First-principles data

HSE06+D3 run on Cs3 Ga2 Pt1 Sb3 [P-62m] finished: net magnetic moment μ = 0.00 μ_B/atom
r²SCAN run on Ge1 Nb1 Se1 [P4/nmm] finished: net magnetic moment μ = 0.00 μ_B/atom
r2SCAN+rVV10 run on Be2 Ge1 Se4 [I-4] finished: net magnetic moment μ = 0.00 μ_B/atom
r2SCAN+U run on CaVO3 [P-1] (remark: the magnetic order is undecided) finished: net magnetic moment μ = 0.20 μ_B/atom
r²SCAN run on Ir3Bi2SeS [R3m] finished: net magnetic moment μ = 0.00 μ_B/atom
r²SCAN run on Ca1 Dy1 N2 Nb1 O4 Ti1 [P21] (remark: 4f moments left out) finished: net magnetic moment μ = 0.00 μ_B/atom
r2SCAN+U run on Cs6 Mn1 O4 [P63mc] finished: net magnetic moment μ = 0.00 μ_B/atom
r²SCAN run on SrSc2O4 (strontium scandate) [Pnma] finished: net magnetic moment μ = 0.00 μ_B/atom
r²SCAN run on Be1 Te4 Zn3 [P-43m] finished: net magnetic moment μ = 0.00 μ_B/atom
r²SCAN run on BaLa4O6 [Cmcm] finished: net magnetic moment μ = 0.00 μ_B/atom
r²SCAN run on N4 Ni1 Sc5 [P63/mmc] (remark: the magnetic order is undecided) finished: net magnetic moment μ = 0.08 μ_B/atom
r2SCAN+rVV10 run on NaGaSb4 [Pnma] finished: net magnetic moment μ = 0.00 μ_B/atom
r2SCAN+U+rVV10 run on WCl3 (tungsten(III) chloride) [P63/mcm] finished: net magnetic moment μ = 0.00 μ_B/atom
r²SCAN run on Cr3 Mg10 S13 [R3] finished: net magnetic moment μ = 0.00 μ_B/atom
r2SCAN+U run on Al2GeV2O10 [Cmcm] finished: net magnetic moment μ = 0.00 μ_B/atom
r2SCAN+rVV10 run on LiBO2 (lithium metaborate) [Pnma] finished: net magnetic moment μ = 0.00 μ_B/atom
HSE run on Ag1 Cd1 Nb1 O6 Ti1 [R3] finished: net magnetic moment μ = 0.00 μ_B/atom
r²SCAN run on Ge1 Mg1 N4 Ti1 Zn1 [I-4] finished: net magnetic moment μ = 0.00 μ_B/atom
r²SCAN run on Ga1 Ni1 V1 [F-43m] finished: net magnetic moment μ = 0.00 μ_B/atom
optB88-vdW run on Ac1 O6 Ta2 [P4/mmm] finished: net magnetic moment μ = 0.00 μ_B/atom
r2SCAN+U run on Ac2 Cu2 O5 [Pbam] finished: net magnetic moment μ = 0.00 μ_B/atom
HSE run on Al4 In1 N5 [Cc] finished: net magnetic moment μ = 0.00 μ_B/atom
GGA-PBEsol run on C1 F1 Sc2 [R-3m] finished: net magnetic moment μ = 0.00 μ_B/atom
r²SCAN run on Pd4 Si1 [Cmmm] finished: net magnetic moment μ = 0.00 μ_B/atom